DFT results

According to r²SCAN+D3(BJ), monoclinic MoReS4 (C2/m) (uniaxial [001] strain of +2%) has an atomic volume of 17.9 Å3/atom.